DFT results

Ru solute atom at the [001] symmetric tilt Σ5 (310) grain boundary in face-centred cubic Ir, solute on the Ir site 1.8 Å away from the interface plane, boundary area of 0.94 nm² per solute atom by DFT (r2SCAN) (remark: this method missed its lab check) → segregation energy from a substitutional site in bulk Ir (negative if bound) 0.13 eV